PdKRb2F6 [I4/m, tetragonal], neutral vacancy on the fluorine sublattice (2-fold site), 30-atom supercell by DFT (PBEsol) => density of states within about 0.4 eV of the Fermi level 0.247 states/eV per atom